{"formula": "hydroxylated monoclinic HfO2(-111) surface (2.3 terminal OH/nm², 2.3 bridging OH/nm²)", "case": "surface Hf atom (bonded to 6 O, and to O of the adsorbate; 1.8 Å below the adsorbate-free surface's top heavy atom; one of 2 alike) beside the adsorbed product of the step O-H* + SiPh(OMe)3 → O-SiPh(OMe)2* + MeOH, coverage 0.76 × 10¹⁴ cm⁻²", "xc": "HSE06 ΔSCF on r²SCAN+rVV10 geometries", "remark": "its lab check passed, but had no case like this; its calibration, in a metal, may not carry over; the product may have lower forms; less sure for a transition metal in a compound", "core-level Hf 4f7/2 binding energy (from the vacuum level of the adsorbate-free surface, calibrated to one measured line) [eV]": 21.37}
{"formula": "amorphous SiO2 with 4.1 OH per nm²", "case": "Hf atom (in C8H20HfN2; bonded to 2 N, and to 2 O of the surface) of the adsorbed product of the step O-H* + O-Hf(NEt2)3* → (O)2Hf(NEt2)2* + HNEt2 (earlier: Hf(NEt2)4 binds at O-H and loses NEt2 as HNEt2), coverage 0.69 per nm²", "xc": "PBEsol ΔSCF on r²SCAN+rVV10 geometries", "remark": "its lab check passed, but had no case like this; one small patch, and a learned potential made the glass; the surface is metastable, as it has a lower form; its calibration, in a metal, may not carry over; the product may have lower forms; less sure for a transition metal in a compound", "core-level Hf 4f7/2 binding energy (from the vacuum level of the adsorbate-free surface, calibrated to one measured line) [eV]": 20.71}
{"formula": "bare Ru(0001)", "case": "Hf atom (in C11H13Hf; bonded to H and 11 C, and to 2 Ru of the surface) of reacted HfCp2Me2 (split into C11H13Hf (on Ru) and CH3 (on Ru)), coverage 0.99 per nm²", "xc": "RPBE ΔSCF on r²SCAN+rVV10 geometries", "remark": "its lab check passed, but had no case like this; its calibration, in a metal, may not carry over; other products may be lower; less sure for a transition metal in a compound", "core-level Hf 4f7/2 binding energy (from the Fermi level, calibrated to one measured line) [eV]": 15.48}
{"formula": "NH2/NH-terminated β-Si3N4(0001) with 6.0 NH2 nm⁻² and 6.0 NH nm⁻²", "case": "Hf atom (in C7H14HfN3; bonded to 3 N and 5 C, and to N of the surface) of the adsorbed product of the step N-Hf(C5H5)(NMe2)2* + N2H4 → N-Hf(C5H5)(NMe2)(NHNH2)* + HNMe2 (earlier: HfCp(NMe2)3 binds at N-H and loses NMe2 as HNMe2), coverage 0.67 × 10¹⁴ cm⁻²", "xc": "HSE06 ΔSCF on r²SCAN+rVV10 geometries", "remark": "its lab check passed, but had no case like this; its calibration, in a metal, may not carry over; the product may have lower forms; less sure for a transition metal in a compound", "core-level Hf 4f7/2 binding energy (from the vacuum level of the adsorbate-free surface, calibrated to one measured line) [eV]": 19.61}